Computed values

Within r2SCAN+rVV10, the reaction B-N + H2S → B-SH + H-N of one molecule with one B-N bond in amorphous sp² network of BN (one bond chosen for a low-lying TS, d(B–N) = 1.41 Å, ∠B–N–B = 112° and 123° from this bond, 3 N on the attacked B, 3 B on the leaving N) (remark: the glass is a bond-switching model) is found to have a zero-point energy correction to the pre-reaction complex energy (relative to the free gas and the empty glass) of 0.07 eV.